Simulation summary

We ran ωB97X-D3(BJ) on gaseous WHCp2F and found that its dipole moment is 3.41 D.
We ran ωB97M-V//r2SCAN+rVV10 on the ligand transfer F* + AlCl(CH3)2 → CH3* + AlFCl(CH3), which hands CH3 to a top In atom (originally bonded to 6 F; already with 2 CH3 in place of as many F) on InF3(01-12) (1.17 nm² cell) (remark: not checked against measurements; other bonds change too) and found that its reaction energy (from the separated reactants to the separated products) is 0.05 eV, its reaction energy (from the separated reactants to the adsorbed products, before desorption) is -2.89 eV and its desorption energy of the gaseous product is 2.94 eV.